Computed values

compound; symmetry; method; result
AlOsNbMg; F4̄3m; GGA-PBEsol; "G_VRH 81.43 GPa; Young's modulus (Voigt–Reuss–Hill average) 212.7 GPa; elastic tensor component C11 240.4 GPa; elastic tensor component C12 154.1 GPa; elastic tensor component C44 124.5 GPa"
BiAuBaS₃; P2₁/m; MACE-MPA-0 (machine-learned potential); "G_VRH 16.62 GPa; Young's modulus (Voigt–Reuss–Hill average) 44.41 GPa; isotropic Poisson ratio (VRH) 0.336; aggregate compressional wave velocity VP 3.162 km/s; isotropic aggregate VS 1.572 km/s; ΘD (elastic) 176.6 K"
GaIr₇; Fm3̄m; HSE; "G_VRH 209.0 GPa; Young's modulus (Voigt–Reuss–Hill average) 524.6 GPa; elastic tensor component C11 573.8 GPa; elastic tensor component C12 248.9 GPa; elastic tensor component C44 247.4 GPa; isotropic Poisson ratio (VRH) 0.255"
Pd₆ScGe₂; P6̄2m; PET-MAD-S 1.6 (machine-learned potential); "G_VRH 35.60 GPa; Young's modulus (Voigt–Reuss–Hill average) 98.34 GPa; elastic tensor component C11 192.0 GPa; elastic tensor component C12 141.2 GPa; elastic tensor component C13 108.9 GPa; elastic tensor component C33 159.6 GPa"
TiTa₃Be₈; Fmmm; PET-OMat-S (machine-learned potential); "G_VRH 140.4 GPa; Young's modulus (Voigt–Reuss–Hill average) 322.3 GPa; isotropic Poisson ratio (VRH) 0.148; aggregate compressional wave velocity VP 6.513 km/s; isotropic aggregate VS 4.187 km/s; ΘD (elastic) 607.2 K"
Mn₂K₂STeSe; Cm; MACE-MPA-0 (machine-learned potential); "G_VRH 7.73 GPa; Young's modulus (Voigt–Reuss–Hill average) 20.26 GPa; isotropic Poisson ratio (VRH) 0.311; aggregate compressional wave velocity VP 2.891 km/s; isotropic aggregate VS 1.514 km/s; ΘD (elastic) 162.2 K"
HgFr₄P₂; R3̄m; PET-MAD-S 1.6 (machine-learned potential); "G_VRH 6.90 GPa; Young's modulus (Voigt–Reuss–Hill average) 18.22 GPa; elastic tensor component C11 26.93 GPa; elastic tensor component C12 12.93 GPa; elastic tensor component C13 9.26 GPa; elastic tensor component C33 36.36 GPa"
InOsHf₂; P4/mmm; PET-OMat-S (machine-learned potential); "G_VRH 42.11 GPa; Young's modulus (Voigt–Reuss–Hill average) 113.6 GPa; elastic tensor component C11 236.2 GPa; elastic tensor component C12 89.28 GPa; elastic tensor component C13 93.09 GPa; elastic tensor component C33 140.1 GPa"